Simulation summary

## Cr + Ba system (two neutral atoms in free space), energies in the center-of-mass system, collision at zero impact parameter, lowest state found
scalar-relativistic CCSD(T) results
remark: not checked against measurements; less sure, as one determinant describes the pair poorly
r_min at 3 eV: 1.987 Å
r_min at 10 eV: 1.675 Å

## Cu + Hf system (two neutral atoms in free space), energies in the center-of-mass system, collision at zero impact parameter, lowest state found
scalar-relativistic Hartree-Fock results
remark: not checked against measurements; lacks spin-orbit coupling, which matters here
r_min at 3 eV: 1.964 Å
r_min at 10 eV: 1.614 Å
r_min at 30 eV: 1.337 Å
r_min at 100 eV: 1.074 Å

## Ga + Cs system (two neutral atoms in free space), energies in the center-of-mass system, collision at zero impact parameter, lowest state found
scalar-relativistic ωB97M-V results
remark: not checked against measurements
r_min at 1 eV: 2.389 Å
r_min at 3 eV: 2.145 Å
r_min at 10 eV: 1.808 Å
r_min at 30 eV: 1.491 Å
r_min at 100 eV: 1.160 Å
r_min at 300 eV: 0.901 Å

## Cs + Lu system (two neutral atoms in free space), energies in the center-of-mass system, collision at zero impact parameter, lowest state found
scalar-relativistic CCSD(T) results
remark: not checked against measurements; less sure, as one determinant describes the pair poorly
r_min at 3 eV: 2.341 Å

## O + Cl system (two neutral atoms in free space), energies in the center-of-mass system, collision at zero impact parameter, lowest state found
scalar-relativistic LDA results
remark: not checked against measurements
r_min at 1 eV: 1.178 Å
r_min at 3 eV: 1.139 Å
r_min at 10 eV: 1.047 Å
r_min at 30 eV: 0.915 Å
r_min at 100 eV: 0.735 Å
r_min at 300 eV: 0.540 Å

## an isolated pair of neutral Be and Zr atoms, lowest electronic state found, head-on collision, by centre-of-mass energy
scalar-relativistic LDA results
remark: not checked against measurements
r_min at 1 eV: 1.653 Å
r_min at 3 eV: 1.480 Å
r_min at 10 eV: 1.231 Å
r_min at 30 eV: 1.013 Å
r_min at 100 eV: 0.763 Å
r_min at 300 eV: 0.541 Å

## B + Y system (two neutral atoms in free space), energies in the center-of-mass system, collision at zero impact parameter, lowest state found
scalar-relativistic r²SCAN results
remark: not checked against measurements
r_min at 1000 eV: 0.3741 Å
r_min at 3000 eV: 0.2273 Å

## Al + Ir system (two neutral atoms in free space), energies in the center-of-mass system, collision at zero impact parameter, lowest state found
scalar-relativistic ωB97M-V results
remark: not checked against measurements
r_min at 300 eV: 0.792 Å
r_min at 1000 eV: 0.560 Å
r_min at 3000 eV: 0.3905 Å

## N + Te system (two neutral atoms in free space), energies in the center-of-mass system, collision at zero impact parameter, lowest state found
scalar-relativistic r²SCAN results
remark: not checked against measurements
r_min at 1 eV: 1.502 Å
r_min at 3 eV: 1.445 Å
r_min at 10 eV: 1.324 Å
r_min at 30 eV: 1.154 Å
r_min at 100 eV: 0.909 Å
r_min at 300 eV: 0.671 Å

## homonuclear pair of neutral yttrium atoms in isolation, energies in the center-of-mass system, collision at zero impact parameter, lowest state found
scalar-relativistic CCSD(T) results
remark: not checked against measurements
r_min at 1 eV: 2.153 Å
r_min at 3 eV: 1.993 Å
r_min at 10 eV: 1.754 Å
r_min at 30 eV: 1.485 Å
r_min at 100 eV: 1.181 Å
r_min at 300 eV: 0.912 Å

## Mo + Bi system (two neutral atoms in free space), energies in the center-of-mass system, collision at zero impact parameter, lowest state found
scalar-relativistic Hartree-Fock results
remark: not checked against measurements; lacks spin-orbit coupling, which matters here
r_min at 3 eV: 2.204 Å
r_min at 10 eV: 1.916 Å
r_min at 30 eV: 1.620 Å
r_min at 100 eV: 1.292 Å

## Al + Cs system (two neutral atoms in free space), energies in the center-of-mass system, collision at zero impact parameter, lowest state found
scalar-relativistic ωB97M-V results
remark: not checked against measurements
r_min at 1 eV: 2.411 Å
r_min at 3 eV: 2.143 Å
r_min at 10 eV: 1.787 Å
r_min at 30 eV: 1.462 Å
r_min at 100 eV: 1.097 Å
r_min at 300 eV: 0.805 Å

## Pt + Bi system (two neutral atoms in free space), energies in the center-of-mass system, collision at zero impact parameter, lowest state found
scalar-relativistic CCSD(T) results
remark: not checked against measurements; lacks spin-orbit coupling, which matters here
r_min at 1 eV: 1.978 Å
r_min at 3 eV: 1.910 Å
r_min at 10 eV: 1.769 Å
r_min at 30 eV: 1.576 Å
r_min at 100 eV: 1.318 Å

## Cl + Xe system (two neutral atoms in free space), energies in the center-of-mass system, collision at zero impact parameter, lowest state found
scalar-relativistic r²SCAN results
remark: not checked against measurements
r_min at 1000 eV: 0.594 Å
r_min at 3000 eV: 0.3995 Å

## Al + Te system (two neutral atoms in free space), energies in the center-of-mass system, collision at zero impact parameter, lowest state found
scalar-relativistic PBE0 results
remark: not checked against measurements
r_min at 1 eV: 1.832 Å
r_min at 3 eV: 1.753 Å
r_min at 10 eV: 1.582 Å
r_min at 30 eV: 1.338 Å
r_min at 100 eV: 1.032 Å
r_min at 300 eV: 0.790 Å

## Tc + Ru system (two neutral atoms in free space), energies in the center-of-mass system, collision at zero impact parameter, lowest state found
scalar-relativistic CCSD(T) results
remark: not checked against measurements
r_min at 3000 eV: 0.4845 Å

## Cl + W system (two neutral atoms in free space), energies in the center-of-mass system, collision at zero impact parameter, lowest state found
scalar-relativistic r²SCAN results
remark: not checked against measurements
r_min at 300 eV: 0.825 Å
r_min at 1000 eV: 0.589 Å
r_min at 3000 eV: 0.4172 Å

## an isolated pair of neutral B and Fe atoms, lowest electronic state found, head-on collision, by centre-of-mass energy
scalar-relativistic LDA results
remark: not checked against measurements
r_min at 1000 eV: 0.3121 Å
r_min at 3000 eV: 0.1916 Å

## homonuclear pair of neutral rhodium atoms in isolation, energies in the center-of-mass system, collision at zero impact parameter, lowest state found
scalar-relativistic MP2 results
remark: not checked against measurements; far from CCSD(T), as second order isn't enough
r_min at 1 eV: 1.669 Å
r_min at 3 eV: 1.625 Å
r_min at 10 eV: 1.519 Å

## Ca + Ba system (two neutral atoms in free space), energies in the center-of-mass system, collision at zero impact parameter, lowest state found
scalar-relativistic MP2 results
remark: not checked against measurements; the basis may hold a barely bound electron too tightly
r_min at 1000 eV: 0.611 Å

## Y + Rh system (two neutral atoms in free space), energies in the center-of-mass system, collision at zero impact parameter, lowest state found
scalar-relativistic Hartree-Fock results
remark: not checked against measurements
r_min at 1 eV: 1.923 Å
r_min at 3 eV: 1.758 Å
r_min at 10 eV: 1.566 Å
r_min at 30 eV: 1.367 Å
r_min at 100 eV: 1.126 Å
r_min at 300 eV: 0.908 Å

## Br + Mo system (two neutral atoms in free space), energies in the center-of-mass system, collision at zero impact parameter, lowest state found
scalar-relativistic MP2 results
remark: not checked against measurements
r_min at 1 eV: 1.858 Å
r_min at 3 eV: 1.784 Å
r_min at 10 eV: 1.626 Å
r_min at 30 eV: 1.408 Å
r_min at 100 eV: 1.136 Å
r_min at 300 eV: 0.885 Å

## an isolated pair of neutral Ge and Zr atoms, lowest electronic state found, head-on collision, by centre-of-mass energy
scalar-relativistic MP2 results
remark: not checked against measurements; less sure, as one determinant describes the pair poorly
r_min at 30 eV: 1.371 Å

## Ba + Os system (two neutral atoms in free space), energies in the center-of-mass system, collision at zero impact parameter, lowest state found
scalar-relativistic MP2 results
remark: not checked against measurements; less sure, as one determinant describes the pair poorly
r_min at 300 eV: 1.020 Å